According to PBE+D3(BJ), P₄S₃Se₃ (Cm) has an electronic density of states near the Fermi level (within about 0.4 eV) of 0.118 states/eV per atom. According to DFT-PBE, the (0 1 0) surface of Fe₃Mn (Cmmm) (4.0 Å thick film) (remark: doubtful) has an E_vac − EF of 4.8 eV. At the DFT-PBEsol level, the (1 0 0) surface of AlGaBiInSb₄ (I4̄) (9.6 Å thick film) shows a ⟨dNN⟩ of 2.732 Å, a vertical distance between the film's topmost and bottommost nuclei of 9.206 Å and a min. internuclear distance of 2.570 Å. According to PET-OMat-S+D3(BJ) (machine-learned potential), a two-dimensional crystal of PbSiAs₂ (R3m) (thickness of 2 layers) has an energy of cleavage of 0.2 J m⁻².